Crystal, Space group, Case, Theory, Volume per atom [Å3/atom]
Ge₄WZrO₈, P2/m, -, PET-MAD-S 1.6 (machine-learned potential), 14.4
TiNb₂MoN₄, P3m1, under biaxial strain of +1% in the (112̄0) plane, PET-MAD-S 1.6 (machine-learned potential), 10.5
AuCrSe₂, P3̄m1, -, PET-OMat-S (machine-learned potential), 20.0
Ta3V2N5, Amm2, -, r2SCAN meta-GGA, 9.9